Compound; Method; Remark; Static dielectric constant ε_0
amorphous Si54Al30B16 oxynitride with 44% N; r²SCAN; a learned potential made the glass; 6.50